| Compound | Space group | Case | Functional | Remark | Result |
|---|---|---|---|---|---|
| O vacancy in the vicinity of the a-In2O3/a-HfO2 interface | - | 6.5 Å into a-In2O3 from interface 1, 4 In neighbors (EF = E_VBM of a-In2O3, μ set by O2 molecules) | r²SCAN | one site in one model; a lower structure may be missing; not checked against measurements | formation energy (charge +2) 0.48 eV |
| trisilicon tetranitride (Si3N4) | P63/m, no. 176 | β-Si3N4 type, under purely uniaxial compressive stress along [10-10] | r²SCAN | - | transverse strain (perpendicular to the load and to [0001], at 12% compressive strain) 4.7 %; transverse strain (perpendicular to the load and to [0001], at 13% compressive strain) 4.8 %; transverse strain (perpendicular to the load and to [0001], at 14% compressive strain) 5.0 % |
| monoclinic HfO2 | P21/c | interstitial Ta, net spin 1 μB at charge +4 and 0 μB at charge +3 | DD-r²SCAN | the spin is unsure; an unsure charge correction | transition level above valence band (+4/+3) 3.61 eV; transition level below conduction band (+4/+3) 2.97 eV |
| elementary step cyclo[C(CCH3)CCCHCH]* → cyclo[C(CCH2)CCCHCH]* + H* on the Ni/Si-terminated NiSi(111) surface | - | - | r²SCAN+rVV10//rev-vdW-DF2 | not checked against measurements | reaction energy (each species adsorbed separately) 0.01 eV |
| gas-phase reaction Si(CH3)3(NHSi(CH3)3) + SiCl(OSiH3)3 → SiCl(CH3)3 + Si(CH3)3(NHSi(OSiH3)3) | - | second reactant: a molecular model of a chloride; surface modeled: silica | transition-state theory with Eckart tunneling on r²SCAN-D4//ωB97X-D3(BJ) | not checked against measurements; part of the path wasn't followed, so the barrier may be higher | log10 of the rate constant in cm³ molecule⁻¹ s⁻¹ (100 °C, high-pressure limit) -31.4; log10 of the rate constant in cm³ molecule⁻¹ s⁻¹ (200 °C, high-pressure limit) -28.8; log10 of the rate constant in cm³ molecule⁻¹ s⁻¹ (300 °C, high-pressure limit) -27.1; log10 of the rate constant in cm³ molecule⁻¹ s⁻¹ (400 °C, high-pressure limit) -25.8 |
| gaseous WO(OMe)2 | - | name: dimethoxooxotungsten | PBE0-D3(BJ)//ωB97X-D3(BJ) | not checked against measurements | vertical ionization energy 7.28 eV; adiabatic ionization energy 7.12 eV; adiabatic electron affinity 0.51 eV; anion vertical detachment energy 1.12 eV |
| the gas-phase ion-pair formation e⁻ + Ga(MeCp) → Ga⁺ + MeCp⁻ + e⁻ | - | - | CCSD(T)//ωB97X-D3(BJ) | not checked against measurements | thermochemical threshold energy at 0 K 7.90 eV |
| the aqueous cleavage of the Si-N bond of Si(OSiH3)2(OH)-NHSiH3 (a cluster model of silicon oxynitride) by HF2⁻ | - | 3 further explicit waters, etchant at 1 mol/L, associative path | ωB97M-V/SMD//B3LYP-D4 | this method missed its lab check; a lower path may exist; ωB97M-V's Si-N barriers are far below those from measured etch rates | gas-phase electronic part of the Gibbs energy barrier at 25 °C -86.3 kJ/mol; continuum solvation part of the Gibbs energy barrier at 25 °C 72.3 kJ/mol; zero-point part of the Gibbs energy barrier at 25 °C 11.7 kJ/mol; thermal enthalpy part of the Gibbs energy barrier at 25 °C -1.3 kJ/mol; entropic (-TΔS) part of the Gibbs energy barrier at 25 °C 59.0 kJ/mol |
| amorphous In-Ga-Zn oxide (In:Ga:Zn = 5:1:6) | - | In atom (bonded to 4 O and 1 H; to 4 O without the defect; 1.98 Å from the defect) at interstitial H (charge -1; as H on metal; nearest metals Zn at 1.9 Å, In at 2.0 Å, In at 2.2 Å, Zn at 3.2 Å and Ga at 3.3 Å) | LAK on r²SCAN geometries | such values missed their lab check, which had only other elements; a learned potential made the glass; usually not the lowest form at this charge | quadrupole coupling C_Q of ¹¹⁵In 148 MHz |
| GeH(NH2)2⁻ formation through loss of neutral NH2 in DEA to gaseous GeH(NH2)3 | - | - | r²SCAN-D4//ωB97X-D3(BJ) | not checked against measurements | thermochemical threshold energy at 0 K 2.13 eV |
| reaction Ru(dmbd)(CO)3* → Ru(dmbd)(CO)2* + CO* on Ru(0001) | - | dmbd: 2,3-dimethylbutadiene | optB88-vdW//rev-vdW-DF2 | the same calculation in rev-vdW-DF2 missed its lab check | energy of the transition state relative to the gas-phase reactant -3.36 eV |
| formation of [Ru(C3H3NS)(H2O)5]³⁺ from [Ru(H2O)6]³⁺ and C3H3NS in water with loss of H2O | - | ligand, in any protonation state: thiazole | PBE0-D3(BJ)/SMD//B3LYP-D4 with 12 explicit outer waters | the same calculation in ωB97M-V/SMD missed its lab check; the method's mean absolute error on like measurements is 2.2 log units | log10 of the binding constant at 25 °C 8.0 |
| tetragonal (P42/nmc) ZrO2 with La on 12.5% of the cation sites and compensating vacancies on 3.12% of the O sites | - | stress-free, one quasi-random Zr28La4O62 cell | r²SCAN | not checked against measurements; the tetragonal cell is distorted, and is tetragonal only on average | mean optical permittivity 4.97 |
| a single Cu adatom at a close-packed step, with Ta in every second site of its edge, of Cu(100) | - | - | transition-state theory on r²SCAN+rVV10 with PBEsol's prefactor | this method missed its lab check on barriers; the slab's magnetism may be an artefact; the added element's arrangement is assumed; the prefactor is assumed, and may be tenfold off; only a scale, as the barrier is under 3 kT | rate per path of descending the step by exchange (400 °C) 3.1e+11 s⁻¹ |
| ZnO | P63mc | Ga on Zn's site at the I1 stacking fault on (0001), charge +1 | HSE06 on r²SCAN geometries | not checked against measurements | segregation energy (on the site nearest the fault plane, negative if bound, from the side of the polar fault on which the guest's energy is lower) 0.025 eV; segregation energy (on the lowest site near the fault, negative if bound, from the side of the polar fault on which the guest's energy is lower) -0.005 eV |
| vapor-phase ligand metathesis of TaI5 with SiH2Cl2 giving TaHI4 and SiHCl2I | - | - | ωB97M-V//ωB97X-D3(BJ) | not checked against measurements | activation enthalpy at 298 K (from separated reactants, singlet path) 63.2 kJ/mol |
| C6H6* → c-[CCHCHCHCHCH]* + H* step on the Rh(111) slab | - | - | RPBE//rev-vdW-DF2 | - | activation barrier from the adsorbed reactant 1.21 eV; energy of the transition state relative to the gas-phase reactant 0.60 eV |
| Ce-doped tetragonal HfO2 (P42/nmc) with 6.25% of the cation sites substituted | - | coherent with the (001) plane of the polar phase at +2% biaxial strain, in its own most stable orientation, one SQS supercell (Hf30Ce2O64) | r²SCAN+rVV10 | this method missed its lab check; the tetragonal cell is distorted, and is tetragonal only on average | energy relative to the polar Pca21 film 0.0 meV per formula unit |
| α-cristobalite SiO2(101) with 2.4 OSiMe3 and 2.4 OH per nm² | - | Si atom (in F3Si; bonded to 3 F, and to C of the surface) of reacted SiF4 (split into CH3F3Si (with CH3 from the slab, with no bond to the surface) and F (on Si)), coverage 0.61 per nm² | r²SCAN+rVV10 | one of several forms of this termination; other products may be lower | shortest bond length Si-F 1.58 Å; longest bond length Si-F 1.59 Å; bond length Si-C (to the surface) 1.82 Å; height above the adsorbate-free surface's top heavy atom 0.4 Å |
| gaseous CHF2CF2CHF2 | - | name: 1,1,2,2,3,3-hexafluoropropane | PBE0-D3(BJ)//ωB97X-D3(BJ) | - | vertical ionization energy 12.21 eV; adiabatic ionization energy 11.25 eV |
| hydroxylated m-ZrO2(-111) slab carrying 4.5 bridging OH per nm² | - | reaction Hacac → acac* + H* (by O-H scission; Hacac = acetylacetone (enol)), 1.33 nm² surface unit cell | optB88-vdW//r²SCAN+rVV10 | r2SCAN+rVV10 missed its lab check on barriers; a lower path may exist | activation barrier (from the adsorbed state) 0.16 eV; transition-state energy (relative to the separated reactants) -1.06 eV |
| amorphous In-Ga-Zn oxide (In:Ga:Zn = 1:2:1) | - | O atom (bonded to 1 In and 2 Ga; 2.64 Å from the defect) at interstitial H (charge +1; as a hydroxyl; nearest metals Ga at 2.4 Å, Ga at 2.4 Å, Zn at 2.4 Å, Ga at 2.7 Å and Zn at 2.9 Å) | r²SCAN | not checked against measurements; a learned potential made the glass; without the cell's charged background, about 0.2 eV higher per unit of positive charge; with the core hole its sign may differ | initial-state O 1s binding-energy shift (relative to its element's mean in the defect-free film) 0.31 eV; initial-state O 1s binding-energy shift (relative to the same atom without the defect) -0.02 eV |
| elementary step C2H6* → 2 CH3* on TiSi(210) with Si termination (indexed with b < c < a) | - | - | rev-vdW-DF2 | not checked against measurements | reaction energy (each species adsorbed separately) 0.44 eV |
| CHOH adsorbed on Ir(111) already carrying 7.8 CH adsorbates per square nanometre | - | 1.03 nm² surface supercell | rev-vdW-DF2 | - | net Bader charge on the adsorbate 0.08 e; work function change on adsorption -0.05 eV; highest harmonic wavenumber of the adsorbate 3014 cm-1 |